First-principles data

Pt4Pd3Ni (No. 12), neutral platinum vacancy defect (VPt) (next to 3 Ni, 5 Pd and 4 Pt), relative to the pure elements, supercell of 32 atoms
functional: SOGGA
remark: doubtful: it includes the strain energy of another functional's geometry
E_f: 1.94 eV

Sn2Pt2S7Te (No. 8), neutral tin-on-platinum antisite defect (SnPt), relative to the pure elements, supercell of 24 atoms
functional: vdW-DF-C09
remark: doubtful: it includes the strain energy of another functional's geometry
E_f: -0.11 eV